Calculations on the Hf-Re compound HfRe2 (P63/mmc, hexagonal) with DFT (r2SCAN) yield an average volume per atom of 17 Å^3/atom.
Calculations on Na3Cu9P4S16 (P-4m2, tetragonal) with hybrid DFT (HSE06) yield a calculated smallest valence-to-conduction band separation at the same k-point of 2.44 eV, a density ρ of 3.50 g/cc and an energy relative to the most stable decomposition products of 20 meV per atom.
Calculations on the (011) surface plane of iridium gallium germanide (Ir4GaGe3) (Pm, monoclinic) with DFT (r2SCAN) (remark: on the GaGe side of (011), O next to Ga, H to Ir) yield an energy barrier for H2O dissociation from the molecularly adsorbed state (r²SCAN) of 0.57 eV, a r2SCAN TS energy for H2O dissociation relative to the gas-phase molecule and clean surface of -0.04 eV and a r²SCAN co-adsorption energy of adjacent H2O fragments of -0.64 eV.
Calculations on Li2Mg5Ti3O5N3F2 (P4/mmm, tetragonal) with DFT (r2SCAN) yield an average volume per atom of 9 Å^3/atom.
With r2SCAN+rVV10, we obtain for the (112) surface of Ba4GeTe2 (I-42d) a surface energy γ of 0.6 J m-2.
With DFT (r2SCAN), we obtain for the Ba-Y-Pd compound Ba2YPd3 (P-4m2, tetragonal) an average volume per atom of 29 Å^3/atom.
With DFT (r2SCAN), we obtain for the La-Mg-Ni compound La2MgNi2 (P4/mbm, tetragonal) a heat of formation of -0.2 eV per atom.
With DFT (r2SCAN), we obtain for the Mg-Zr-Ni compound Mg2ZrNi (Cmcm, orthorhombic) a bulk modulus of 65 GPa.
Calculations on perovskite SrSnO3 (Pnma, orthorhombic) with DFT (r2SCAN) yield a hole self-trapping energy of 0.38 eV and a hole polaron level above the VBM of 1.34 eV.
Calculations on Th2O3Te (P4/nmm) with r2SCAN+rVV10 yield a modulus of elasticity in shear of 51 GPa and an elastic modulus (E) of 123 GPa.
Calculations on magnesium zinc beryllium telluride (MgZn2Be3Te6) (I-42d, tetragonal) with r2SCAN+rVV10 yield an effective electron mass mn* in the direction of lowest mass of 0.31 m_0, a m*e along the heaviest axis of 8.55 m_0, a CB to CB+1 separation ΔE at the CBM k-point of 0.00 eV, a minimum energy separation to the next conduction band for states near the CBM of 0.00 eV, a magnitude of the exchange splitting of the conduction band edge of 0.00 eV and a hole effective mass in the lightest direction of 0.52 m_0.
With DD-RSH-CAM with spin-orbit coupling, we obtain for AcZrO2N (Pna21, orthorhombic) a calculated energy by which the lowest direct gap exceeds the band gap with the DD-RSH-CAM functional of 0.00 eV.
With HSE06+D3, we obtain for MgHgCdZnTe4 (I-4, tetragonal) a net spin moment of 0.0 μ_B/atom.
With r2SCAN+rVV10, we obtain for Na2MnTeO6 (P-31c, trigonal) a heat of formation of -1.8 eV per atom.
Calculations on the (010) surface plane of Y-Hf-W-Re compound YHf2WRe5 (Cmcm, orthorhombic) with DFT (r2SCAN) yield an E_vac − EF of 3.7 eV.
Calculations on magnesium beryllium telluride (MgBe3Te4) (Pmn21, orthorhombic) with hybrid DFT (HSE06) yield a net spin moment of 0.0 μ_B/atom.
With DFT (r2SCAN), we obtain for KCa2La2BiFe2TiO12 (P-1) a calculated band gap of 1.0 eV.
With DFT (r2SCAN), we obtain for mercury indium sulfide (HgInS2) (R-3m, rhombohedral) a heat of formation of -0.4 eV per atom.
Calculations on K2SeS4 (C2, monoclinic) with r2SCAN+rVV10 yield an average volume per atom of 31 Å^3/atom.
Calculations on Ba4CaLaFe6O16 (Pmmm) with r2SCAN+U yield a density ρ of 5.98 g/cc, an energy relative to the most stable decomposition products of 10 meV per atom and a N(EF) of 0.14 per eV per atom.
Calculations on nickel copper zinc germanide (Ni2Cu2Zn3Ge) (Pn-3m, cubic) with r2SCAN+rVV10 yield a net spin moment of 0.0 μ_B/atom.
Calculations on the Ta-Ru-Sn compound Ta3Ru8Sn5 (P4/mmm, tetragonal) (compare: mixture) with DFT-LDA yield a volume V calculated within the local density approximation (LDA) of 15.62 Å^3/atom and a LDA-calculated formation enthalpy ΔHf at 0 K of -0.221 eV per atom.
Calculations on Ni13In9 (P-3m1) with DFT (r2SCAN) yield a net spin moment of 0.0 μ_B/atom.
With DFT (r2SCAN), we obtain for barium beryllium tungsten nitride (BaBe2WN4) (P31c, trigonal) a heat of formation of -1.1 eV per atom.
Calculations on the (110) surface plane of Zr-Ni-Sn compound ZrNi4Sn (F-43m, cubic) with DFT (r2SCAN) yield a surface energy γ of 1.8 J m-2.
With DFT (r2SCAN), we obtain for BaLuHO2 (P31, trigonal) an average volume per atom of 16 Å^3/atom.
Calculations on delafossite CuAlO2 (R-3m, rhombohedral) with r2SCAN+rVV10 (remark: no self-trapped carrier was found) yield a hole self-trapping energy of 0.00 eV.
Calculations on potassium iridium oxide (KIrO4) (I41/a, tetragonal) with DFT (r2SCAN) yield a mass loss as O2 in the first decomposition step of 5.4 %.
Calculations on Sc3O4F (Cc, monoclinic) with derived from the study of a defect (r2SCAN, against HSE06's band edges), and from the study of self-trapping (r2SCAN, with the carrier's self-interaction removed) yield an energy cost of replacing a hole with a proton of -1.42 eV.
With DFT (r2SCAN), we obtain for the (110) surface of LuHfTaN4 (Cmc21) a surface energy γ of 1.7 J m-2.
Calculations on Bi4O7 (P-1) with DFT (r2SCAN) yield an optical dielectric constant calculated with r2SCAN of 5.84.
Calculations on the (01-1) surface plane of sodium lithium aluminum telluride (Na2LiAl13Te20) (P1, triclinic) with DFT (r2SCAN) yield a surface energy γ of 0.2 J m-2.